DFT results

1. MnPd4Cu4, slab cut parallel to the (110) plane, thickness: approx. 11 Å, indexing: ordered cell: HSE06 hybrid DFT electron work function 4.8 eV
2. Pd3AuZn (No. 15), (001)-oriented surface, 9.0 Å thick: BLYP electron work function 4.8 eV
3. Ru2CoNi2Al5 (No. 99), (110)-oriented surface, 6.2 Å thick: DFT (PBEsol) electron work function 4.9 eV
4. TiS (P63/mmc), (11-20) surface, 11.2 Å film: DFT (PBEsol) electron work function 3.7 eV
5. Ta2Ni3Zn (P63/mmc), (10-10) surface, 12.6 Å film: vdW-DF3-opt1 electron work function 4.6 eV
6. CaIn2Ga2 (No. 139), (100)-oriented surface, 9.1 Å thick: mTASK electron work function 3.7 eV
7. Tc2P3, slab cut parallel to the (100) plane, ~10 Å thick, outermost P replaced by As: HSE06 hybrid DFT electron work function 5.0 eV
8. BaPd2InAl (No. 129), (100)-oriented surface, 4.6 Å thick: DFT (PBEsol) electron work function 2.3 eV
9. Au2In (No. 140), (101)-oriented surface, 13.6 Å thick: GAM electron work function 4.4 eV
10. CaPt2GaSi (No. 129), (100)-oriented surface, 6.2 Å thick: HSE12s (remark: doubtful) electron work function 4.0 eV
11. ScHfAg (No. 62), (010)-oriented surface, 9.5 Å thick: DFT (PBEsol) electron work function 3.4 eV
12. Cr4InAlC2 (No. 187), (11-20)-oriented surface, 7.2 Å thick: BEEF-vdW (remark: doubtful) electron work function 4.3 eV
13. CaPtAs (No. 187), (11-20)-oriented surface, 10.5 Å thick: HSE06 hybrid DFT electron work function 4.2 eV
14. Fe3Al5 (No. 123), (110)-oriented surface, 10.4 Å thick: r2SCAN+rVV10 (remark: doubtful) electron work function 4.6 eV
15. YPd7Si2 (No. 139), (100)-oriented surface, 8.0 Å thick: HSE12 electron work function 4.4 eV
16. Y2Hf2Ir3 (No. 166), (10-11)-oriented surface, 11.7 Å thick: HSE06 hybrid DFT electron work function 3.1 eV
17. Ta5Sn (No. 65), (010)-oriented surface, 6.8 Å thick: DFT (PBEsol) electron work function 5.1 eV
18. TaNbSn (No. 107), (100)-oriented surface, 5.3 Å thick: r2SCAN+SOC electron work function 3.9 eV
19. Au2Cu3InSn6 (P-3m1), (10-10) surface, 11.2 Å film: r2SCAN meta-GGA electron work function 4.3 eV
20. Ti3Sn (Cmcm), (110) surface, 15.0 Å film: r2SCAN meta-GGA electron work function 4.6 eV
21. Ti3Rh (No. 63), (001)-oriented surface, 8.8 Å thick: r2SCAN+SOC electron work function 4.3 eV
22. Ca2Mg4Zn, slab cut parallel to the (0001) plane, thickness ≈ 15 Å, indices referred to the ordered cell, Ag substituted for the outermost Mg: HSE06 hybrid DFT electron work function 3.9 eV
23. Cs2LiFeCl6, slab cut parallel to the (110) plane, ~14 Å thick, outermost Cl replaced by I: HISS (remark: doubtful: this k-mesh is coarse for a metal) electron work function 5.9 eV
24. HfTa2TiSe8, point defect I_{Se} (site 1 of 8) in a sheet, 1/32 substitution: HISS (remark: doubtful) electron work function 5.3 eV